Calculated properties

Calculations on ordered Al0.625In0.125Ga0.25N (Cm) with revPBE+D3(BJ) (remark: doubtful: it includes the strain energy of another functional's geometry) yield an energy of mixing from In3GaN4 and Al3GaN4 in the Pm structure of 22.32 meV/atom.